Simulation summary

- L10 FeNi (space group P4/mmm, No. 123): PBEsol+DMFT largest long-lived d-shell local moment in the paramagnetic state 2.080 Bohr magnetons, max. d-shell μ_inst 2.501 Bohr magnetons
- FeCo4Pt (space group Amm2): PBEsol+DMFT largest long-lived d-shell local moment in the paramagnetic state 2.019 Bohr magnetons, max. d-shell μ_inst 2.493 Bohr magnetons
- hexagonal MnP2W (space group P6_3/mmc, No. 194): PBEsol+DMFT largest long-lived d-shell local moment in the paramagnetic state 1.360 Bohr magnetons, max. d-shell μ_inst 2.260 Bohr magnetons, quasiparticle mass enhancement 3.102
- Rb2MnCl4 (space group I4/mmm): PBEsol+DMFT (remark: not the ground state) largest long-lived d-shell local moment in the paramagnetic state 4.843 Bohr magnetons, max. d-shell μ_inst 4.859 Bohr magnetons